MoC (space group #187), on the lattice of VC by MACE-MPA-0 (machine-learned potential) => bulk elastic modulus 567 GPa
K2ZnSnSe4 (space group #121), on the lattice of Tl2ZnSnSe4 by SevenNet-0 (machine-learned potential) => bulk elastic modulus 18 GPa
MnPtZn2 (space group #139), at 3 GPa by SevenNet-l3i5 (machine-learned potential) => bulk elastic modulus 145 GPa
Mn5Hg (space group #65) by MACE-MPA-0 (machine-learned potential) => bulk elastic modulus 109 GPa
MgPb4S3Se2 (space group #139) by GGA-PBEsol => bulk elastic modulus 52 GPa
SrCu2BiF8 (space group #2) by SevenNet-l3i5 (machine-learned potential) => bulk elastic modulus 47 GPa
CaAgPb2 (space group #129) by r²SCAN => bulk elastic modulus 45 GPa
Cu2HgGeS2Te2 (space group C2) by SevenNet-l3i5 (machine-learned potential) => bulk elastic modulus 57 GPa
Bi2GaS4I (space group C2/m) by PET-MAD-S 1.6 (machine-learned potential) => bulk elastic modulus 32 GPa
Ni3Al5 (space group #12) by EAM (force field) => bulk elastic modulus 137 GPa
SiI3 (space group R-3) by PET-OMat-S+D3(BJ) (machine-learned potential) => bulk elastic modulus 8 GPa
MoPt3 (space group #221) by rev-vdW-DF2 => bulk elastic modulus 262 GPa
BiSb3P4Se4 (space group #1), on the lattice of BiSb3P4S4 by rVV10 => bulk elastic modulus 28 GPa
La2NiAs (space group #62) by GGA-PBEsol => bulk elastic modulus 68 GPa
In6AlSb7 (space group #146) by SevenNet-0+D3(BJ) (machine-learned potential) => bulk elastic modulus 43 GPa
ordered CsZnSb0.5P0.5 (space group #187) by GGA-PBEsol => bulk elastic modulus 31 GPa